Q: What does LAK give for orthorhombic Sc₂Co₅IrB₄ (scandium cobalt iridium boride) (space group Cmmm) (remark: doubtful: it includes the strain energy of another functional's geometry)?
A: The energy of mixing from ScIr3B2 and ScCo3B2 in the P6/mmm structure is -13.59 meV/atom.